We ran r2SCAN on HSE06 geometries on a calcium–zirconium defect pair (Ca_Hf–Zr_Hf) in baddeleyite-type HfO2 (charge -1, spin 1/2, about C1 symmetry, nucleus: Zr with 7 O at 1.95 to 2.30 Å, part of the defect, 3.83 Å from the atom with the most spin) (remark: this charge is never the stable one) and found that its Voronoi atomic spin population ρ is 0.000 electrons.
When an ordered monolayer of the phosphonic acid C6H7O3P (R-PO(OH)2 → RPO3* + H2, R = phenyl) on clean nickel (111) surface is calculated with r2SCAN+rVV10 on rev-vdW-DF2 geometries (remark: this kind of calculation missed its lab check), the molecular areal density of lowest energy per molecule (candidates 3.21, 3.85 and 4.81) is 3.85 molecules/nm².
We ran BEEF-vdW on rev-vdW-DF2 geometries on an ordered monolayer of the phosphonic acid C11H25O4P (R-PO(OH)2 → RPO3H* + ½ H2, R = 11-hydroxyundecyl) on bare NiAl(110) surface (3.46 molecules per nm², 2 per cell) (remark: not checked against measurements) and found that its reaction energy per molecule relative to the uncoated surface and gas-phase molecules (negative = favorable) is -2.82 eV and its bare-surface work function Φ0 is 4.91 eV.
We ran r²SCAN on a Zn atom (bonded to 4 O; to 5 O without the defect; 2.94 Å from the defect) at an O vacancy (charge +2; the missing O was bonded to 2 In and 2 Zn; nearest metals In at 2.4 Å, Zn at 2.5 Å, Zn at 2.7 Å, In at 2.8 Å and Zn at 2.9 Å) in amorphous In-Zn oxide (In:Zn = 1:2) (remark: such values missed their lab check; a learned potential made the glass; includes a lasting rearrangement of the glass) and found that its C_Q(⁶⁷Zn) is 19.7 MHz and its asymmetry parameter of the nuclear quadrupole interaction is 0.47.
We ran PBE0-D3(BJ)//ωB97X-D3(BJ) on the formation of Ga(CH2)(CH3)2 and CHF3 from Ga(CH3)3 and CF3 via gas-phase abstraction and found that its reaction enthalpy ΔHr (298 K) is -21.8 kJ/mol.
When germanium-doped zinc blende ZnO, 4.17% of cation sites, with vacancy compensation on 4.17% of cation sites (stress-free, one quasi-random Zn44Ge2O48 cell) is calculated with HSE06 on r2SCAN+rVV10 geometries (remark: this method missed its lab check), the theoretical bandgap energy (counting any defect levels) is 2.1 eV.
When the gas-phase reaction CF2C(OH)CHC(CF3)OH → CF3C(O)CHC(CF2)OH + H is calculated with optB88-vdW//PBE0-D3(BJ) (remark: not checked against measurements), the heat of reaction, ΔH, at 298 K is 269.0 kJ/mol.
When interstitial C near the SiO2/4H-SiC interfaces on both polar faces (model 3) (5.0 Å into the amorphous SiO2 from interface 2, the C face, (000-1), of 4H-SiC against SiO2, bonded to 1 O + 1 Si at charge +2, bonded to 1 O + 2 Si at charge -2, Fermi level at the VBM of 4H-SiC, against graphite) is calculated with r²SCAN (remark: one site in one model; includes a wider rearrangement of the stack; not converged with the cell's size; not checked against measurements), the formation energy of the defect with charge q = +2 is 4.61 eV.